r2SCAN ΔSCF run on amorphous ternary oxide containing gallium and zinc in a mole ratio of 1 to 1, Ga atom (neighbours O at 1.82, 1.82 and 1.87 Å; H at 1.66 Å; nearest metal Ga at 3.05 Å; 1.66 Å from the defect) at an O vacancy holding one H (charge +1; as H on metal; the missing O was bonded to 2 Ga and 1 Zn; nearest metals Ga at 1.8 Å, Zn at 2.0 Å, Ga at 2.8 Å, Ga at 3.5 Å and Ga at 3.6 Å) (remark: not checked against measurements; a learned potential made the glass; without the cell's charged background, about 0.2 eV higher per unit of positive charge) finished: ΔBE(Ga 2p) relative to the Ga mean in the defect-free film = 0.40 eV
r2SCAN ΔSCF on r2SCAN+rVV10 geometries run on hydroxylated β-Ga2O3(010) (5.8 terminal OH/nm², 5.8 bridging OH/nm²), Mg atom (in C5H5Mg; bonded to 5 C, and to 3 O of the surface) of the adsorbed product of the step O-H* + MgCp2 → O-Mg(C5H5)* + CpH, coverage 0.73 per nm² (remark: its lab check passed, but had no case like this; its calibration, in a metal, may not carry over; the product may have lower forms) finished: Mg 2p3/2 binding energy (referenced to the vacuum level of the adsorbate-free surface, calibrated to one measured line) = 55.28 eV
r²SCAN run on germanium-doped wurtzite ZnO (2.08% of the cation sites) with 2.08% compensating cation vacancies, stress-free, one quasi-random Zn46GeO48 cell, single domain (remark: the same calculation in r2SCAN+rVV10 missed its lab check) finished: piezoelectric charge constant d33 = 12.1 pm/V, piezoelectric charge constant d31 = -6.0 pm/V, piezoelectric charge constant d15 = -13.2 pm/V, film piezoelectric modulus d33,f under substrate clamping, along c = 6.02 pm/V
HSE06 + one-dimensional multiphonon theory run on 2H-AlN, Mo substituting for Al (Mo_{Al}), net spin 2 μB at charge +1 and 1 μB at charge 0 (remark: the spin is unsure; from an extrapolated curve; other routes probably dominate; depends on where the coupling is taken; such values missed their lab check badly, and real capture can be far faster) finished: direct multiphonon electron capture cross-section at room temperature, charge state +1 = 3.1e-19 cm², direct multiphonon electron capture cross-section at 150 K, charge state +1 = 2.2e-19 cm², direct multiphonon electron capture cross-section at 450 K, charge state +1 = 6.5e-19 cm², direct multiphonon rate coefficient for electron capture at room temperature into the defect with initial charge q = +1 = 6.7e-12 cm³/s, activation energy of the electron capture cross-section near 300 K, charge state +1 = 0.03 eV